Simulation summary

Compound, Method, "Shortest Cl-Al distance (adsorbate Cl, surface Al) [angstrom]", Longest Al-C bond length in the adsorbate [angstrom], d(Al–Cl) in the adsorbate [angstrom]
Al(CH3)2Cl2* on Al-terminated Ni2Al3(10-11), rev-vdW-DF2, 2.41, 1.96, 2.33